In₃SeF₇ (P3m1, no. 156), ultrathin sheet, 2-layer stack by r²SCAN+D3(BJ) -> cleaving energy 0.1 J/m2
LaFI2 (P63/mmc), sheet, 4 layers by SevenNet-0+D3(BJ) (machine-learned potential) -> cleaving energy 0.2 J/m2
Sb₆S₄Te₅ (Cm, no. 8), ultrathin sheet, 1-layer slab by PET-MAD-S 1.6+D3(BJ) (machine-learned potential) -> cleaving energy 0.3 J/m2
SnB₂O₃F₂ (P31m, no. 157), ultrathin sheet, 5-layer stack by r²SCAN+rVV10 -> cleaving energy 2.8 J/m2
SiSbTe₃ (R3̄, no. 148), ultrathin sheet, 1-layer slab by HSE06+D3 -> cleaving energy 0.2 J/m2
ordered In₀.₅Ga₀.₅Te (P3̄m1, no. 164), ultrathin sheet, 1-layer slab by r²SCAN+D3(BJ) -> cleaving energy 0.2 J/m2
ScSiTe₃ (P3̄1m, no. 162), ultrathin sheet, 1-layer slab by HSE06+D3 -> cleaving energy 0.2 J/m2
CdAt₂ (R3̄m, no. 166), ultrathin sheet, 4-layer stack by r²SCAN+rVV10 -> cleaving energy 0.2 J/m2
In₂S₂Se (R3̄m, no. 166), ultrathin sheet, 2-layer stack by MACE-MPA-0+D3(BJ) (machine-learned potential) (remark: doubtful: the cells may differ in a second way, such as a distortion that only some of them made, so their differences needn't come from the stated change) -> cleaving energy 0.4 J/m2
TaSn4S5Se5 (Cm), sheet, 1 layer by rVV10 -> cleaving energy 0.4 J/m2
GaGeSe (R3̄m, no. 166), ultrathin sheet, 1-layer slab by PET-OMat-S+D3(BJ) (machine-learned potential) -> cleaving energy 0.3 J/m2
SbSeO (C2, no. 5), ultrathin sheet, 2-layer stack by rVV10 -> cleaving energy 0.5 J/m2